First-principles data

## Ca2MnWN4 (No. 31), neutral nitrogen monovacancy (V_N) (site 2 of 3), 32-atom cell, from the pure elements
HSE06 results
formation energy: 3.1 eV

## BaIn2Ga2(100) (No. 139), 9.5 Å film
r²SCAN results
surface energy: 0.7 J/m2

## Sb4Te3 (R-3m), Ga substituting for Sb (6-fold site), 1 in 16
r²SCAN results
lattice constant a: 4.286 Å
lattice constant c: 42.61 Å
mean distance from the doped site to its 6 nearest neighbours: 3.008 Å
change in volume per atom: -2.667 %

## Ca2Ni6Cu3Ag (No. 44)
GGA-PBEsol results
density of states within about 0.4 eV of the Fermi level: 0.995 states/eV per atom
energy of mixing from CaNi3Cu2 and CaNi3Ag2 in the P6/mmm structure: 9.344 meV/atom

## IrTe5 (No. 12)
HSE06 results
density of states within about 0.2 eV of the Fermi level: 0.402 states/eV per atom

## Th2S2SeH2 (R-3m)
HSEsol results
mean electron effective mass: 0.61 m_e

## CaZn (Pm-3m)
mBEEF results
density of states within about 0.2 eV of the Fermi level: 0.646 states/eV per atom
mean Fermi velocity: 6.772 10⁵ m/s

## L10 NiFe (No. 123), palladium substitutional on nickel (Pd_Ni), 1 in 16
r²SCAN results
lattice constant a: 2.526 Å
lattice constant c: 3.551 Å
mean distance from the doped site to its 12 nearest neighbours: 2.571 Å
change in volume per atom: 1.503 %

## ordered KSbS0.5Te0.5Se (No. 1)
HSE06 results
mean distance from Te to its 2 nearest neighbours: 2.925 Å

## Sc4RhCu2Ga(10-10) (No. 166), 6.6 Å film
PET-OMat-S (machine-learned potential) results
surface energy: 1.4 J/m2

## HfNb2TiO8 (Imm2)
r²SCAN+rVV10 results
theoretical band gap: 0.0 eV

## Ta2NbV2N5 (No. 156), neutral vanadium antisite on the tantalum site (site 1 of 2), 40-atom cell, from the pure elements
r²SCAN results
formation energy: 0.0 eV